{"compound": "amorphous indium gallium oxide with an atomic In:Ga ratio of 2:1", "system": "O atom (bonded to 2 In and 1 Ga; 3.20 Å from the defect) at interstitial H (charge +1; as a hydroxyl; nearest metals In at 2.5 Å, In at 2.6 Å, In at 2.8 Å, Ga at 2.9 Å and In at 3.0 Å)", "method": "HSE06 on r2SCAN geometries", "remark": "such values missed their lab check; a learned potential made the glass; includes a lasting rearrangement of the glass", "¹⁷O NMR quadrupolar coupling parameter C_Q [MHz]": 3.67}
{"compound": "Al2O3/Al0.25Ga0.75N(0001)", "system": "N atom (bonded to 2 Al at 1.90 to 1.91 Å and 2 Ga at 1.95 to 1.97 Å; 3.2 Å from the defect's centre; 4.1 Å into the Al0.25Ga0.75N from the interface at the Ga face (0001) of Al0.25Ga0.75N) at an N vacancy (charge +1; 4.0 Å into the Al0.25Ga0.75N from the interface at the Ga face (0001) of Al0.25Ga0.75N) in a stack", "method": "HSE06", "remark": "one small model of the interface; the glass has partly ordered", "nitrogen partial atomic charge (IAO scheme, ground state) [e]": -0.95}
{"compound": "gas-phase dissociation Co(NH2)(iPr-amd) → Co(NH2) + iPr-amd", "system": "iPr-amd: N,N'-diisopropylacetamidinato", "method": "PBE0-D3(BJ)//ωB97X-D3(BJ)", "remark": "not checked against measurements", "bond dissociation energy (BDE) at 0 K [eV]": 3.94}
{"compound": "O dangling bond (backed by two Hf) with F in place of the O near the interface of amorphous HfO2 on monolayer MoS2", "system": "z = 1.2 Å into amorphous HfO2, with z = 0 at interface 1", "method": "HSE06+D3(BJ)", "remark": "one site in one model", "net spin moment, q = 0 [μB]": 0.00, "nearest-neighbour distance of the F atom (F–Hf), q = 0 [Å]": 2.115, "Q(F) from IAO analysis, charge state 0 [e]": -0.52}